Q: What does r²SCAN on HSE06 geometries give for Ca on Ga's site next to Cd on Ga's site in wurtzite GaN [P63mc] (charge -1, spin 1/2, about Cs symmetry, nucleus: N with 2 Ga at 1.90 Å, 1 Cd at 2.18 Å and 1 Ca at 2.24 Å, with the most spin) (remark: in a test radical the isotropic part was over 25% off the all-electron value)?
A: The isotropic part of the nitrogen-14 hyperfine tensor is 43.4 MHz and the ¹⁴N dipolar HFCC A_dip (A∥ = A_iso + 2A_dip) is 31.5 MHz.

Q: What does DD-PBE0 on HSE06 geometries give for In on Hf's site next to N on O's site in monoclinic HfO2 [P21/c] (charge +3, spin 1/2, on the O site with 3 Hf at a mean 2.08 Å, about C1 symmetry, nucleus: N with 2 O at 1.34 to 1.37 Å and 2 Hf at 2.43 to 2.58 Å, part of the defect and with the most spin)?
A: The isotropic part of the nitrogen-14 hyperfine tensor is 39.7 MHz, the ¹⁴N dipolar HFCC A_dip (A∥ = A_iso + 2A_dip) is 40.5 MHz, the quadrupolar coupling constant CQ for nitrogen-14 is 4.96 MHz and the net spin within the atom's Voronoi cell is 0.652 electrons.

Q: What does PBEsol on HSE06 geometries give for Ga on Al's site next to a vacancy of N in wurtzite AlN [P63mc] (charge -2, spin 1/2, about Cs symmetry, nucleus: N with 3 Al at 1.85 to 1.86 Å and 1 Ga at 2.06 Å, 4.3 Å from the atom with the most spin, mean of 2 alike)?
A: The isotropic part of the nitrogen-14 hyperfine tensor is 5.69 MHz, the ¹⁴N dipolar HFCC A_dip (A∥ = A_iso + 2A_dip) is 0.71 MHz, the quadrupolar coupling constant CQ for nitrogen-14 is 0.76 MHz and the net spin within the atom's Voronoi cell is 0.015 electrons.

Task: estimate the HSE06 result for a defect pair of Mg incorporated on the Si sublattice and P incorporated on the Si sublattice in β-silicon nitride [P63/m, #176] (charge 0, spin 1/2, about C1 symmetry, nucleus: N with 3 Si at 1.73 to 1.75 Å, 2.75 Å from the atom with the most spin).
Answer: isotropic part of the nitrogen-14 hyperfine tensor 2.78 MHz, ¹⁴N dipolar HFCC A_dip (A∥ = A_iso + 2A_dip) 1.71 MHz, quadrupolar coupling constant CQ for nitrogen-14 -2.32 MHz, electric field gradient asymmetry parameter 0.13, net spin within the atom's Voronoi cell 0.027 electrons and s-orbital spin population in the atom's PAW sphere 0.001 electrons

Q: What does PBEsol on HSE06 geometries give for Si on B's site in BN [F-43m] (charge 0, spin 1/2, about C3v symmetry, nucleus: N with 4 B at 1.57 Å, 2.99 Å from the atom with the most spin, mean of 3 alike) (remark: this charge is never the stable one; the cell is far too small for this state)?
A: The isotropic part of the nitrogen-14 hyperfine tensor is 17.5 MHz, the ¹⁴N dipolar HFCC A_dip (A∥ = A_iso + 2A_dip) is 0.02 MHz, the quadrupolar coupling constant CQ for nitrogen-14 is 0.22 MHz and the net spin within the atom's Voronoi cell is 0.005 electrons.

Q: What does DD-PBE0 on HSE06 geometries give for a defect pair of Al incorporated on the Si sublattice and Al incorporated on the Si sublattice in Si2N2O (disilicon dinitride oxide) [Cmc21, #36] (charge 0, spin 1, about C1 symmetry, nucleus: N with 1 Si at 1.73 Å and 2 Al at 1.86 to 1.87 Å, with the most spin)?
A: The isotropic part of the nitrogen-14 hyperfine tensor is 12.5 MHz, the ¹⁴N dipolar HFCC A_dip (A∥ = A_iso + 2A_dip) is 19.4 MHz, the quadrupolar coupling constant CQ for nitrogen-14 is 5.63 MHz and the net spin within the atom's Voronoi cell is 0.860 electrons.

Q: What does HSE06 give for a defect pair of N incorporated on the P sublattice and O incorporated on the P sublattice in zinc-blende gallium(III) phosphide [F-43m, #216] (charge 0, spin 1/2, about Cs symmetry, nucleus: N with 4 Ga at 2.02 to 2.05 Å, part of the defect, 2.05 Å from the atom with the most spin)?
A: The isotropic part of the nitrogen-14 hyperfine tensor is 37.6 MHz, the ¹⁴N dipolar HFCC A_dip (A∥ = A_iso + 2A_dip) is 3.22 MHz, the quadrupolar coupling constant CQ for nitrogen-14 is -0.37 MHz, the electric field gradient asymmetry parameter is 0.06, the net spin within the atom's Voronoi cell is 0.080 electrons and the s-orbital spin population in the atom's PAW sphere is 0.012 electrons.